Simulation summary

Task: estimate the r2SCAN result for trigonal Ni5Cu10BN [#156] (remark: the magnetic order is undecided).
Answer: largest atomic moment 0.88 μB, magnetisation 0.15 T, size of the spin polarisation at Fermi level 22 % and lead of parallel spins over the best other order -2 meV per magnetic atom